Computed values

## GaO in Imm2
AFQMC results
energy of cohesion: 4.614 eV atom⁻¹